At the SevenNet-0 (machine-learned potential) level, Mg4Mn4SiGe3 [I4mm] shows a transverse elastic wave velocity in the polycrystal of 2.021 km s⁻¹ and a ΘD (elastic) of 268.5 K. According to PBEsol, BaMoF6 [R-3] has a transverse elastic wave velocity in the polycrystal of 2.041 km s⁻¹ and a ΘD (elastic) of 238.5 K. According to MACE-MPA-0 (machine-learned potential), HfZr3Mo6Cr2 [R3m] has a transverse elastic wave velocity in the polycrystal of 2.662 km s⁻¹ and a ΘD (elastic) of 342.8 K. At the PBEsol level, Pd2FeAu [P4/mmm] shows a transverse elastic wave velocity in the polycrystal of 2.140 km s⁻¹ and a ΘD (elastic) of 294.0 K. According to HSE06, ScHf2N [Cmmm] has a transverse elastic wave velocity in the polycrystal of 2.400 km s⁻¹ and a ΘD (elastic) of 305.5 K. According to Stillinger-Weber (force field), CdHgZn2Te4 [Cm] has a transverse elastic wave velocity in the polycrystal of 1.703 km s⁻¹ and a ΘD (elastic) of 180.9 K. At the PET-OMat-S (machine-learned potential) level, In5P2N2Sb [Cm] shows a transverse elastic wave velocity in the polycrystal of 2.302 km s⁻¹ and a ΘD (elastic) of 268.7 K. At the PET-OMAD-S (machine-learned potential) level, TiNbTa4C6 [C2/m] shows a transverse elastic wave velocity in the polycrystal of 3.616 km s⁻¹ and a ΘD (elastic) of 542.2 K. At the HSEsol level, SrPdH4 [Immm] shows a transverse elastic wave velocity in the polycrystal of 1.999 km s⁻¹ and a ΘD (elastic) of 290.9 K. According to r2SCAN, ZrSnO4 [I41md] has a transverse elastic wave velocity in the polycrystal of 3.989 km s⁻¹ and a ΘD (elastic) of 570.7 K. At the PBEsol level, Ba4Zn2As3P [Cm] shows a transverse elastic wave velocity in the polycrystal of 1.985 km s⁻¹ and a ΘD (elastic) of 214.4 K. According to PBEsol+D3(BJ), Ba3SSe2 [Immm] has a transverse elastic wave velocity in the polycrystal of 2.275 km s⁻¹ and a ΘD (elastic) of 234.8 K. At the PBEsol level, Fe3MgSn2 [P6/mmm] shows a transverse elastic wave velocity in the polycrystal of 2.875 km s⁻¹ and a ΘD (elastic) of 371.2 K. At the PBEsol level, Lu6CoO12 [R-3] shows a transverse elastic wave velocity in the polycrystal of 2.641 km s⁻¹ and a ΘD (elastic) of 384.2 K. According to MACE-MPA-0 (machine-learned potential), RhCdIn [Imma] has a transverse elastic wave velocity in the polycrystal of 2.216 km s⁻¹ and a ΘD (elastic) of 263.2 K. According to PET-OMAD-S (machine-learned potential), Sc2RuIr [P4/mmm] has a transverse elastic wave velocity in the polycrystal of 2.688 km s⁻¹ and a ΘD (elastic) of 354.9 K.